Computed values

Q: What does mBJ give for Ti2SrBaO6 (space group R3m, No. 160)?
A: The electron effective mass is 1.53 electron masses.

Q: What does PBEsol give for Mg2Cd2TeSe3 (space group C2)?
A: The electron effective mass is 0.13 electron masses.

Task: estimate the r²SCAN+D3(BJ) result for SrHgO2 (space group R-3m, No. 166).
Answer: electron effective mass 0.59 electron masses

Q: What does HSE06 give for Al4In4Se3S5 (space group Pm, No. 6)?
A: The electron effective mass is 0.29 electron masses.

Task: estimate the PBEsol result for ScHOSe (space group P2_1/m, No. 11).
Answer: electron effective mass 1.16 electron masses

Task: estimate the PBEsol result for CdPb4SeSTe3 (space group Cm, No. 8) (remark: doubtful: the gap is so narrow that the bands may be inverted).
Answer: electron effective mass 0.15 electron masses

Task: estimate the LDA result for a 2D slab of ScPS4 (space group P-1, No. 2) (layer count 1).
Answer: electron effective mass 1.24 electron masses

Q: What does LDA give for BaKSb (space group F-43m, No. 216)?
A: The electron effective mass is 0.22 electron masses.

Task: estimate the r²SCAN+D3(BJ) result for a sheet of SiAsS (space group P-1) (4 layers).
Answer: electron effective mass 0.39 electron masses

Task: estimate the r²SCAN+D3(BJ) result for Al2In3PAs4 (space group Imm2, No. 44).
Answer: electron effective mass 0.09 electron masses

Task: estimate the r2SCAN result for Mg2RbCsP2 (space group P4mm, No. 99).
Answer: electron effective mass 0.44 electron masses

Q: What does r2SCAN give for RbCsH2Br4 (space group I422, No. 97)?
A: The electron effective mass is 0.37 electron masses.

Q: What does HSE12 give for Cs2BaI4 (space group C2/m)?
A: The electron effective mass is 0.62 electron masses.

Q: What does HSE06+D3(BJ) give for a 2D slab of NbSe2IBr (space group P-1, No. 2) (2-layer)?
A: The electron effective mass is 1.04 electron masses.

Task: estimate the PBEsol result for BaBiLiSSe2 (space group Cmcm) (remark: doubtful).
Answer: electron effective mass 0.30 electron masses

Q: What does r2SCAN give for In2Ag2Te3Se (space group C2, No. 5)?
A: The electron effective mass is 0.06 electron masses.

Task: estimate the PBEsol result for Cd5SSe4 (space group I-4m2, No. 119).
Answer: electron effective mass 0.06 electron masses

Q: What does TASK give for CdCl2-type NiO2?
A: The electron effective mass is 1.08 electron masses.

Task: estimate the PBEsol result for YLaNa2TeS3 (space group Pm, No. 6).
Answer: electron effective mass 0.52 electron masses

Q: What does r2SCAN give for CdMg3S3Se (space group Amm2)?
A: The electron effective mass is 0.23 electron masses.

Q: What does BEEF-vdW give for ZrBrCl (space group R3m, No. 160)?
A: The electron effective mass is 0.79 electron masses.

Q: What does PBEsol give for Hf2AgCuK2S6 (space group Amm2, No. 38) (remark: doubtful)?
A: The electron effective mass is 0.63 electron masses.

Q: What does OFR2 give for Al4PAsSb2 (space group Amm2, No. 38)?
A: The electron effective mass is 0.20 electron masses.

Task: estimate the HSE06 result for Li2MgZrS4 (space group P2/m).
Answer: electron effective mass 0.47 electron masses

Task: estimate the r2SCAN result for Hf2ZnO5 (space group Cmcm, No. 63).
Answer: electron effective mass 0.49 electron masses

Task: estimate the rVV10 result for Ga2TeSe4 (space group C2/m).
Answer: electron effective mass 0.18 electron masses

Task: estimate the r²SCAN+rVV10 result for NaMgCuF6 (space group P312) (remark: doubtful).
Answer: electron effective mass 5.51 electron masses

Task: estimate the vdW-DF2 result for PtSn2Se6 (space group P-31m, No. 162).
Answer: electron effective mass 0.11 electron masses

Task: estimate the r2SCAN result for K6O2Se (space group P-31m).
Answer: electron effective mass 0.39 electron masses

Task: estimate the PBEsol+D3(BJ) result for MgHgCdO3 (space group Cc, No. 9).
Answer: electron effective mass 0.12 electron masses

Task: estimate the r²SCAN+D3(BJ) result for a 2D slab of Mo2WS6 (space group Cm, No. 8) (4-layer).
Answer: electron effective mass 0.39 electron masses

Q: What does rVV10 give for TiHf2S5Se (space group Cm, No. 8) (remark: doubtful)?
A: The electron effective mass is 0.72 electron masses.